DFT results

Cs₂MoBr₅I [I4mm, No. 107] / r²SCAN / DOS within ~0.2 eV of E_F: 0.629 states/eV per atom / spin polarization near the Fermi level: 100 % / maximum local spin moment: 1.802 μ_B
Co₃Pd₂Si₅ [C2/m, No. 12] / r²SCAN / DOS within ~0.2 eV of E_F: 0.411 states/eV per atom